NaBiCoF6 [#163]
functional: r2SCAN+U
electrons per atom (filled shells, Bi 6s): 1.9
band centre from the valence band top (filled shells, Bi 6s): -8.09 eV
electrons per atom (filled shells, Bi 6p): 0.9
band centre from the valence band top (filled shells, Bi 6p): -5.02 eV
electrons per atom (filled shells, Co 3d): 7.1
band centre from the valence band top (filled shells, Co 3d): -2.09 eV

Sr3MgAg3 [#12]
functional: r²SCAN
electrons per atom (filled shells, Ag 4d): 9.9
band centre from the Fermi level (filled shells, Ag 4d): -5.08 eV

ZnIn2Se2S2 [P1]
functional: r2SCAN+rVV10
electrons per atom (filled shells, Zn 3d): 10
band centre from the valence band top (filled shells, Zn 3d): -6.23 eV
electrons per atom (filled shells, In 5s): 1.0
band centre from the valence band top (filled shells, In 5s): -6.09 eV
electrons per atom (filled shells, In 5p): 1.6
electrons per atom (filled shells, Se 4p): 4.7

Mg16TaAl12 [R3m]
functional: r²SCAN
electrons per atom (filled shells, Ta 5d): 4.4
band centre from the Fermi level (filled shells, Ta 5d): -1.85 eV
electrons per atom (filled shells, Al 3p): 3.0
band centre from the Fermi level (filled shells, Al 3p): -3.38 eV